Simulation summary

chalcopyrite LiAlTe2 by first-order quasi-harmonic phonons in HSE06 (with r2SCAN's k-mesh correction) -> HSE06 α_b at room temperature 19.0 ×10⁻⁶ K⁻¹, axial TEC (1/c)(dc/dT) at room temperature from HSE06 -4.1 ×10⁻⁶ K⁻¹, lowest eigenvalue of the HSE06 thermal expansion tensor α_ij at room temperature -4.1 ×10⁻⁶ K⁻¹, HSE06 maximum directional coefficient of thermal expansion at room temperature 19.0 ×10⁻⁶ K⁻¹